Computed values

[r2SCAN with HSE06 band edges] rutile (titanium dioxide), Cl at an interstitial site, under the most favourable growth conditions for the dopant, Δμ_Cl = -1.2 eV relative to the elemental phase (remark: a lower state may be missing; the guest may have taken a host atom's site; not checked against measurements): defect formation energy ΔHD,q (q = +1, EF = EV) = 4.11 eV, defect formation energy ΔHD,q (q = -1, EF = EV) = 7.52 eV, E_form (EF at midgap) = 5.80 eV
[r2SCAN-D4//ωB97X-D3(BJ)] precursor complex for gas-phase conversion of HF and Si(OCH3)(OSiH3)3 into Si(OH)(OSiH3)3 and CH3F, singlet; second reactant: a molecular model of a methoxy group; surface modeled: silica (remark: not checked against measurements): H − H(separated reactants) at 298 K = -36.5 kJ/mol